Crystal; Space group; Method; Incompressibility [GPa]; lab value
orthorhombic Na5O3H; No. 36; r²SCAN+rVV10; 39; -
trigonal Au4Ta5C3; No. 156; DFT (r2SCAN); 211; -
monoclinic Al3GaO6; No. 12; DFT (r2SCAN); 199; -
hexagonal WO3; No. 184; DFT (r2SCAN); 133; WO3 (P21/c): bulk modulus 27 GPa
monoclinic ZrLu2CaTe6; No. 12; r²SCAN+rVV10; 32; -
rhombohedral In2MgN2; No. 166; DFT (r2SCAN); 115; -
rhombohedral CaFeTiSb2P6O24; No. 146; r²SCAN+U; 68; -
Mg4Se3S; P-43m; r²SCAN+rVV10; 53; -
monoclinic CdCa3Te4O16; No. 3; DFT (r2SCAN); 99; -
tetragonal Zn4Cu2Ni10N3; No. 139; DFT (r2SCAN); 200; -
α-VO5S; -; r²SCAN+rVV10; 69; -
BiAlSn6O16; P2; DFT (r2SCAN); 195; -
orthorhombic WMn3N4; No. 31; DFT (r2SCAN); 130; -
monoclinic Zr3Cu4Te6; No. 12; r²SCAN+rVV10; 38; -
BaCu2S2; Pnma; DFT (r2SCAN); 73; -
monoclinic WO2; No. 14; r²SCAN+U; 238; -
monoclinic Ga6Zn3Ge2SiAs3P9; No. 8; DFT (r2SCAN); 83; -
orthorhombic BiPbRbTeO6; No. 31; DFT (r2SCAN); 89; -
monoclinic Sn4Al7Mg4Na15O30; No. 5; DFT (r2SCAN); 127; -
LiPt3Si6; Immm; DFT (r2SCAN); 154; -
SrReO4; Cmcm; DFT (r2SCAN); 113; -
BaRu2Ga5; C2/m; DFT (r2SCAN); 90; -
trigonal AlSiC2; No. 164; DFT (r2SCAN); 198; -
cubic Ca3TeO6; No. 206; DFT (r2SCAN); 115; -